Simulation summary

[DFT (PBEsol)] ordered Mg0.75Cd0.25O (Pm-3m), -1% biaxial strain parallel to (001) (remark: doubtful): direction-averaged hole mass mh (harmonic mean) = 0.697 m_0
[MACE-MPA-0 (machine-learned potential)] NbScO2 (R-3m): heat of formation = -2.38 eV/atom